Calculated properties

Compound & Space group & Functional & Remark & Result & observed \\
\hline
Rb₃PuAs₂O₈ & C2/m, No. 12 & r2SCAN meta-GGA & - & absolute local spin moment on Pu including SOC 4.26 Bohr magnetons & - \\
HgH₂F₄ & Fddd, No. 70 & r2SCAN meta-GGA & - & electron mass parallel to the b-axis 0.44 m₀; electron effective mass along [100] 0.49 m₀; electron effective mass along the c axis 0.54 m₀ & - \\
Tl2CaO4 & Cmcm & HSE06 hybrid DFT & - & calculated smallest direct band-gap energy Eg,dir 1.32 eV; calculated band gap including spin-orbit coupling 1.02 eV; calculated minimum direct band gap with spin-orbit coupling 1.32 eV & - \\
ZnAgCa₂F₈ & P-1, No. 2 & r2SCAN meta-GGA & - & energy above the ground-state hull 54 meV per atom; cohesion energy 4.35 eV/atom; theoretical density 4.29 g/cc & - \\
filled skutterudite Fe₄PrSb₁₂ & - & r2SCAN meta-GGA & 4f moments left out & log-log slope of magnetic moment versus volume 5.33; hydrostatic bulk modulus 75.9 GPa & - \\
CoTa₂Ti₂ & I4/mmm, No. 139 & r2SCAN meta-GGA & - & Vzz at the Ti nucleus 1.58 ×10²¹ V/m²; titanium electric field gradient (EFG) asymmetry parameter 0.00; magnitude of CQ(Ti) 9.43 MHz; max. NQR freq. (Ti) 2.02 MHz; Vzz at the Ta nucleus 10.0 ×10²¹ V/m²; tantalum electric field gradient (EFG) asymmetry parameter 0.00 & - \\
cesium magnesium chloride & P6₃/mmc, No. 194 & r²SCAN+rVV10 shifted to the HSE06 gap & - & long-wavelength refractive index 1.68; high-frequency dielectric constant ε∞ 2.82; refractive index n (λ = 589 nm) 1.70; long-wavelength birefringence 0.003; birefringence at a wavelength of 589 nm 0.003; νd 53 & - \\
Ca2PdSn6 & Amm2 & r2SCAN meta-GGA & - & shear modulus of elasticity 24.8 GPa; E 63.5 GPa; ν 0.28; theoretical density 6.14 g/cc; hydrostatic bulk modulus 48.1 GPa; Ranganathan–Ostoja-Starzewski anisotropy index 0.28 & - \\
CuUF6 & P-1 & r²SCAN+U & - & mean atomic volume 15.2 Å^3/atom & - \\
IrRhEu & Imma, No. 74 & r2SCAN meta-GGA & - & absolute local spin moment on Eu including SOC 6.65 Bohr magnetons; absolute local spin moment on Rh including SOC 0.27 Bohr magnetons; absolute local spin moment on Ir including SOC 0.37 Bohr magnetons; total ms (with SOC) 6.27 μB per formula unit & - \\
VTiMg₁₄O₁₆ & Pmmm, No. 47 & r²SCAN+U & - & single-crystal elastic constant C11 325 GPa; single-crystal elastic constant C12 88.5 GPa; single-crystal elastic constant C13 92.2 GPa; single-crystal elastic constant C22 320 GPa; single-crystal elastic constant C23 88.5 GPa; single-crystal elastic constant C33 325 GPa & - \\
C₆H₁₁Cl₅OZr & P-1, No. 2 & r²SCAN+rVV10 & - & CBM effective mass 8.50 m₀ & - \\
Ga₉Pd₂La₃ & Immm, No. 71 & r2SCAN meta-GGA & - & DOS at EF 0.28 per eV per atom & - \\
C₁₃H₁₀INO₄ & P-1, No. 2 & r²SCAN+rVV10 & - & minimum C–H interatomic distance 1.08 Å; minimum C–O interatomic distance 1.20 Å; minimum C–N interatomic distance 1.29 Å; C–C nearest-neighbor distance 1.35 Å; minimum C–I interatomic distance 2.09 Å & - \\
Zn₂ScY₃ & P4/mmm, No. 123 & r2SCAN meta-GGA & - & absorption cross section per particle volume (C_abs/V) for a small sphere immersed in water, 400 to 700 nm 18 μm²/μm³; absorption cross section per particle volume (C_abs/V) for a small sphere immersed in water, 700 to 1350 nm 7.1 μm²/μm³ & - \\
NbV6Ru5 & Cmmm & r2SCAN meta-GGA & - & net magnetization 0.14 T; spin polarization ratio at the Fermi level 61 % & - \\
Sr2WO5 & Cmcm & r2SCAN meta-GGA & - & mean atomic volume 16.7 Å^3/atom & - \\
gadolinium scandate & Imma, No. 74 & r2SCAN meta-GGA & - & energy above the ground-state hull 54 meV per atom; cohesion energy 7.06 eV/atom; theoretical density 6.55 g/cc & GdScO3 (perovskite, Pnma): density = 6.638 g/cm³ (from unit-cell volume) \\
NbAcCa₂N₄ & Pmn2₁, No. 31 & r²SCAN + spin-orbit coupling & - & spin-orbit-induced spin splitting in the valence band 57 meV; valence-band spin-splitting coefficient α 0.52 eV Å; SOC-induced conduction-band spin splitting 1 meV; spin-splitting coefficient α for conduction electrons 0.09 eV Å & - \\
potassium borohydride & R-3m, No. 166 & r2SCAN meta-GGA & - & per-atom electron population of the occupied K(3p) states 6.0; DOS-weighted average of E − E_VBM over occupied K 3p states -10.79 eV; per-atom electron population of the occupied B(2p) states 2.9; DOS-weighted average of E − E_VBM over occupied B 2p states -0.56 eV; per-atom electron population of the occupied H(1s) states 1.0; DOS-weighted average of E − E_VBM over occupied H 1s states -1.74 eV & - \\
CeKTe₄ & P4/nbm, No. 125 & r²SCAN+rVV10 & - & magnetic moment 0.17 μB/atom & - \\
AlRhNiMn & F-43m, No. 216 & r2SCAN meta-GGA & - & ωp 5.60 eV; Fermi-surface rms average of vF 7.85 ×10⁵ m/s; resistivity–mean free path product (ρλ) 13.3 ×10⁻¹⁶ Ω m²; spin polarization of the current 93 % & - \\
BeK₂O₂ & P2₁/c, No. 14 & r2SCAN meta-GGA & - & shear modulus of elasticity 13.5 GPa; E 36.5 GPa; ν 0.35; theoretical density 2.49 g/cc; hydrostatic bulk modulus 38.4 GPa; Ranganathan–Ostoja-Starzewski anisotropy index 1.3 & - \\
CsRb2Cd2Cl7 & I4/mmm & r²SCAN+rVV10 & - & magnitude of CQ(Rb) 5.74 MHz; max. NQR freq. (Rb) 2.87 MHz; Vzz at the Cd nucleus -2.29 ×10²¹ V/m²; cadmium electric field gradient (EFG) asymmetry parameter 0.00 & - \\